Simulation summary

We ran HSE on RbKNaSb(10-10) surface (space group P-3m1) (9.7 Å slab) and found that its ionization potential (IP) is 2.52 eV.
We ran r2SCAN+rVV10 on Ga2NAs(11-20) surface (space group R3m) (5.4 Å slab) and found that its ionization potential (IP) is 5.16 eV.
When AgCuGeSe3(010) surface (space group Cc) (18.1 Å slab) is calculated with GGA-PBEsol, the ionization potential (IP) is 4.92 eV.
We ran GGA-PBEsol on the (010) surface of Ga2Al2PSb3 (space group Cm) (6.3 Å film) and found that its ionization potential (IP) is 4.89 eV.
We ran HISS on a nanosheet of SrBiSe2F (space group P4/nmm) (1-layer-thick film) and found that its ionization potential (IP) is 5.59 eV.
We ran HSE on InGa4As2Sb3(11-20) surface (space group R3m) (8.5 Å slab) and found that its ionization potential (IP) is 5.08 eV.
We ran HSE on Ga2SSe2(010) surface (space group Cm) (5.6 Å slab) and found that its ionization potential (IP) is 6.59 eV.
When the (001) surface of CoAsTe (space group P213) (14.8 Å film) is calculated with r2SCAN+rVV10, the ionization potential (IP) is 5.03 eV.